DFT results

At the r2SCAN level, Ni3Te2Se4 [C2/m] shows a d ln M/d ln V of 2.89 and a bulk modulus B of 72.4 GPa.
At the HSE06 level, tetragonal Ag₂CuTaTe₄ [P4̄2m] shows a theoretical E_g (direct) of 2.23 eV, a theoretical band gap with SOC of 1.65 eV and a theoretical lowest direct energy gap with spin–orbit effects of 2.20 eV.
At the r²SCAN + SOC level, orthorhombic ordered K₀.₅Li₀.₅Br [Cmcm] shows a r2SCAN gap with SOC of 5.08 eV.
At the r2SCAN level, orthorhombic AlLaMg₁₄ [Amm2] shows a resistivity × MFP, worst axis of 30.3 ×10⁻¹⁶ Ω m².
According to r2SCAN, orthorhombic BiIn₄Sn [Pmma] has a main component V_zz of the EFG tensor at Sn of -15.8 ×10²¹ V/m², an asymmetry parameter of the electric field gradient at Sn of 0.34, a main component V_zz of the EFG tensor at Bi of -26.4 ×10²¹ V/m², an asymmetry parameter of the electric field gradient at Bi of 0.40, a magnitude of the Bi quadrupole coupling constant of 270 MHz and a max. NQR freq. (Bi) of 44.4 MHz.
At the r2SCAN level, tetragonal GaMg₄Sn₂ [I4/mmm] shows a real dielectric function ε_1(633 nm) of -12 and an ε_2 at 633 nm of 33.
According to r²SCAN+rVV10, monoclinic GaI₆K₂Tl₃ [C2/m] has a mean Bader basin volume V_Bader of K of 22.2 Å³, a mean Bader basin volume V_Bader of Tl of 34.0 Å³, a mean Bader basin volume V_Bader of Ga of 26.3 Å³ and a mean Bader basin volume V_Bader of I of 53.5 Å³.
At the r2SCAN level, triclinic Na₄PuO₄(OH)₃·2H₂O [P1̄] shows an electron effective mass for density of states calculations of 14 m_e, a 300 K effective density of conduction-band states N_C of 1.3e+21 per cm³, a spacing of the two lowest conduction bands in the spin channel of the CBM of 0.00 eV, an energy separation to the opposite-spin conduction band minimum of 0.07 eV, a m_h* of 42 m_e and a hole DOS mass m_dh of 19 m_e.
According to r2SCAN, tetragonal LaRu₂Sb₂ [P4/nmm] has a stiffness coefficient c11 of 194 GPa, a stiffness coefficient c12 of 95.9 GPa, a stiffness coefficient c13 of 104 GPa, a stiffness coefficient c33 of 198 GPa, a stiffness coefficient c44 of 43.1 GPa and a stiffness coefficient c66 of 42.0 GPa.
According to r2SCAN, tetragonal Ag₂CuMg [I4̄m2] has a real dielectric function ε_1(633 nm) of -16 and an ε_2 at 633 nm of 2.3.
According to r2SCAN, tetragonal Hf₂Pt₄Sb₄Zr [I4̄2m] has a mean Bader basin volume V_Bader of Hf of 14.2 Å³, a mean Bader basin volume V_Bader of Zr of 14.4 Å³, a mean Bader basin volume V_Bader of Pt of 26.2 Å³ and a mean Bader basin volume V_Bader of Sb of 26.4 Å³.
According to r2SCAN, monoclinic AlPtY [P2₁/m] has an electronic density of states N(E_F) with SO coupling of 0.54 per eV per atom and an E_coh with spin-orbit coupling of 5.48 eV atom⁻¹.
At the r²SCAN+rVV10 level, monoclinic Ba₂PPd [P2₁/m] shows a real dielectric function ε_1(633 nm) of 7.1 and an ε_2 at 633 nm of 12.
At the r2SCAN level, tetragonal KPtSn₃ [I4mm] shows a Pt 5d contribution to N(E_F) in states per eV per Pt atom of 0.25, a Sn 5s contribution to N(E_F) in states per eV per Sn atom of 0.079 and a Sn 5p contribution to N(E_F) in states per eV per Sn atom of 0.49.
At the r2SCAN level, tetragonal AgBa₂Mg₃Sn₄ [P4̄m2] shows a 5p-projected electron count per Ba site in the occupied bands of 6.0, a normalized first moment of the occupied Ba 5p projected density of states about E_F of -13.77 eV, a 4d-projected electron count per Ag site in the occupied bands of 9.8, a normalized first moment of the occupied Ag 4d projected density of states about E_F of -4.51 eV, a 5s-projected electron count per Sn site in the occupied bands of 1.7 and a normalized first moment of the occupied Sn 5s projected density of states about E_F of -7.08 eV.
At the r2SCAN level, tetragonal AlHfNSc₂ [P4/mmm] shows a main component V_zz of the EFG tensor at N of -0.55 ×10²¹ V/m², an asymmetry parameter of the electric field gradient at N of 0.00, a magnitude of the N quadrupole coupling constant of 0.274 MHz and a max. NQR freq. (N) of 0.205 MHz.
At the r2SCAN level, ScZrGa3 [Cmcm] shows a mean Bader basin volume V_Bader of Sc of 12.2 Å³, a mean Bader basin volume V_Bader of Zr of 17.0 Å³ and a mean Bader basin volume V_Bader of Ga of 20.6 Å³.
At the r2SCAN level, monoclinic C₃Nb₂Sc₂ [C2/m] shows a mean Bader basin volume V_Bader of Sc of 10.0 Å³, a mean Bader basin volume V_Bader of Nb of 16.4 Å³ and a mean Bader basin volume V_Bader of C of 14.3 Å³.
At the r2SCAN level, hexagonal AlMg₃Y₃Zn₂ [P6̄2m] shows a Mg–Zn nearest-neighbor distance of 2.83 Å, a Mg–Al nearest-neighbor distance of 2.86 Å and an Y–Al nearest-neighbor distance of 3.12 Å.
At the r²SCAN+U level, orthorhombic CrMg₁₄O₁₆Zn [Pmmm] shows a Cr local moment of 3.16 μ_B.
According to r2SCAN, CoRu7 [P-6m2] (remark: metallic, and in good metals electrons carry most of the heat) has a B/G of 1.81, a speed of sound (longitudinal) of 6.72 km s⁻¹, a sound velocity v_T (shear mode) of 3.79 km s⁻¹, a mean sound velocity v_m of 4.21 km s⁻¹, a T_Debye of 531 K and a minimum lattice contribution to the thermal conductivity of 1.4 W/(m K).
At the r2SCAN level, Ag3In2Ga [Cmcm] shows a C_abs/V of a small sphere in water (400–700 nm) of 11 μm²/μm³ and a C_abs/V of a small sphere in water (700–1350 nm) of 2.5 μm²/μm³.
According to r2SCAN, Ag(BF4)F [P4/n] has a shear modulus of 13.1 GPa, a Young modulus of 35.1 GPa, a Poisson's ratio ν of 0.34, a calculated density of 4.01 g/cc, a bulk modulus B of 32.1 GPa and a universal anisotropy index A^U of 11.
At the r²SCAN shifted to the HSE06 gap level, tetragonal MoO₆Pa₂ [I4/mmm] shows a refractive index in the long-wavelength limit of 3.91, an ε_∞ of 15.3, a refractive index at 589 nm of 1.81, a static electronic birefringence of 0.957, a birefringence (λ = 589 nm) of 0.778 and a direct optical absorption onset E_onset at 1 μm⁻¹ of 0.74 eV.